LiCu2Al (Fm-3m) by r²SCAN => volume 12 Å³/atom
monoclinic SrPtIr₂O₆ (C2/m) by r²SCAN => ρ 8.88 g cm⁻³, E_hull (compound itself excluded from the hull) 144 meV per atom, cohesive energy per atom 5.07 eV atom⁻¹
hexagonal CsCaI₃ (P6₃/mmc) by r²SCAN+rVV10 => theoretical E_gap 3.7 eV
orthorhombic Sc₂WO₆ (P2₁2₁2₁) by r²SCAN, of the electrons alone, at long wavelengths => refractive index 2.207, birefringence 0.094
orthorhombic TlSCN (Pbcm) by HSE06 => theoretical E_gap 2.4 eV
HgF (I4/mmm) by HSE06 => theoretical E_gap 2.4 eV
orthorhombic OsAsP (Pmn2₁) by HSE06 => theoretical E_gap 1.4 eV
ZnC2PH6Cl (P21/c) by r²SCAN+rVV10 => ρ 2.06 g cm⁻³, E_hull (compound itself excluded from the hull) 37 meV per atom, cohesive energy per atom 3.65 eV atom⁻¹
hexagonal Ca₃MgN (P6₃/mmc) by PBEsol => electrical resistivity at 300 K 37 μΩ·cm
Cs2AgYCl6 (Fm-3m), window: 100 400 by perturbation theory for the Raman spectrum (r²SCAN, on vdW-DF-cx's modes) => Raman scattering efficiency of the strongest peak in the 100–400 cm⁻¹ range 72.6 10⁻⁹ per cm and steradian, Raman efficiency summed over all non-longitudinal modes between 100 and 400 cm⁻¹ 111.4 10⁻⁹ per cm and steradian, area fraction of the most intense Raman band in the 100–400 cm⁻¹ range among all bands above 50 cm⁻¹ (excluding longitudinal modes) 65 %
rhombohedral CuPtTe₃ (R3m) by PBE => ρ 8.12 g cm⁻³, E_hull (compound itself excluded from the hull) 36 meV per atom, cohesive energy per atom 3.49 eV atom⁻¹, density of states at the Fermi energy 0.36 per eV per atom
TlSrBiCl6 (Imm2) by r²SCAN+rVV10 => volume 28 Å³/atom
ZrBeP (P4/nmm), wavelength: 633, thickness: 10 by PBEsol, from the optical spectrum => plasma frequency ω_p of the free electrons 5.80 eV
IrSCl (Pmmn) by r²SCAN+rVV10 => conduction-band effective mass 0.19 m₀
Li2PtIn (F-43m) by PBEsol => electrical resistivity at 300 K 9 μΩ·cm
orthorhombic Lu₂W₃O₁₂ by HSE06 => theoretical smallest valence-to-conduction band separation at the same k-point 6.29 eV